Task: estimate the r2SCAN+rVV10 result for tungsten dichloride dioxide (Pmc21) (remark: doubtful).
Answer: W–neighbour distance averaged over the 2 closest atoms 1.760 Å